Calculated properties

Fm-3m Co2MnSi(110) on Pnma CaTiO3(001); r2SCAN+rVV10; shortest distance across 1.88 Å; interface dipole 1.05 eV
Ir(001) on LaScO3(001) (orthorhombic perovskite structure); r2SCAN+rVV10; spacing 1.99 Å
La on amorphous ZrO2; r2SCAN with HSE06 band edges (remark: a learned potential made the glass; doubtful); hole barrier 4.34 eV
junction between InxGa1−xAs (x = 0.8125) and In0.0625Al0.9375As0.625Sb0.375, (001) orientation, at the in-plane lattice constant of InP; HSE06 + spin-orbit coupling; electron barrier from the first layer into the second 0.975 eV; hole barrier from the first layer into the second 0.157 eV; computed first layer's gap 0.421 eV; computed second layer's gap 1.55 eV
monolayer MoTe2 on Pt(100); r2SCAN+rVV10; unrelaxed work of separation 1.69 J/m²; spacing 2.38 Å; work function of the contact 5.81 eV; change of vacuum level on adding the sheet -1.39 eV
Pm-3m KMgF3(110) on Fm-3m BaSe(100); r2SCAN+rVV10 with HSE06 band edges; valence offset (film less substrate) -5.56 eV; conduction offset (film less substrate) 1.57 eV
tetragonal tantalum nitride (Ta3N) [I4/mmm, No. 139]; DFT-r2SCAN; formation energy -0.6 eV per atom
Au (100) deposited on Ag2GeS3 (110); r2SCAN+rVV10 with HSE06 band edges (remark: this method failed a lab check: a barrier's change between two metals on one substrate); electron barrier 0.768 eV; hole barrier 0.853 eV
2D heterostructure PbBi2Te4/antimonene; r2SCAN+rVV10 with HSE06 band edges (remark: unreliable, as it has next to no gap; this method failed a lab check: barrier for holes); hole barrier from the lower sheet into the upper 0.616 eV
In0.5625Ga0.4375As/In0.0625Al0.6875Ga0.25As0.5Sb0.5 on In0.625Al0.375As(001); HSE06 + spin-orbit coupling; electron barrier from the first layer into the second 1.05 eV; hole barrier from the first layer into the second -0.0495 eV; computed first layer's gap 0.540 eV; computed second layer's gap 1.54 eV
Pt (111)/AlSb (111)B interface, coincidence cell 3; r2SCAN+rVV10 (remark: this method failed a lab check: work of separation); work of separation 3.55 J/m²
tetragonal ordered Zr0.5Ti0.5Al3 [P4/mmm, No. 123]; DFT-PBEsol; formation energy -0.4 eV per atom
orthorhombic yttrium bismuth hafnium oxide (YBiHf2O8) [Fmm2, No. 42]; DFT-r2SCAN; electronic permittivity by r2SCAN 5.25
Cu (110)/B6P (10-11) interface; r2SCAN+rVV10; shortest distance across 2.01 Å; interface dipole -1.07 eV
Ru2Si on InGaAs2(110); DFT-r2SCAN; interface energy 1.04 J/m²
BaF2 (110)/MgSiAs2 (100) interface, coincidence cell 2; r2SCAN+rVV10; work of separation 0.895 J/m²; shortest distance across 1.72 Å; interface dipole -2.76 eV
Fm-3m PbF2(111) on R-3 ScCl3(0001); r2SCAN+rVV10; work of separation 0.206 J/m²; shortest distance across 3.07 Å; interface dipole 0.201 eV
Au (111)/hexagonal CdSe (0001)A interface; r2SCAN+rVV10 (remark: this method failed a lab check: work of separation); work of separation 1.04 J/m²
corundum-type In2O3 [R-3c]; DFT-r2SCAN; net magnetic moment 0.0 μB per atom
PtCoO2 (0001) deposited on cubic ZnS (111)A; r2SCAN+rVV10 with HSE06 band edges (remark: this method failed a lab check: a barrier's change between two metals on one substrate); electron barrier 0.562 eV; hole barrier 2.84 eV
junction between PbTixGe1−xO3 (x = 0.5) and CaHfxSn1−xO3 (x = 0.25), (001) orientation, at the in-plane lattice constant of LSAT; a dielectric-dependent hybrid + spin-orbit coupling; hole barrier from the first layer into the second 1.60 eV; computed first layer's gap 3.31 eV; computed second layer's gap 6.00 eV
P63/mmc Pt2B(0001) on P42/nmc ZrO2(001); r2SCAN+rVV10 (remark: this method failed a lab check: work of separation); work of separation 1.50 J/m²
MgCl2 (0001)/AlF3 (0001) interface; r2SCAN+rVV10; work of separation 0.124 J/m²; shortest distance across 2.99 Å; interface dipole -0.0218 eV
Pd (110) deposited on TiS3 (001); r2SCAN+rVV10 with HSE06 band edges (remark: this method failed a lab check: a barrier's change between two metals on one substrate); electron barrier 0.309 eV; hole barrier 0.777 eV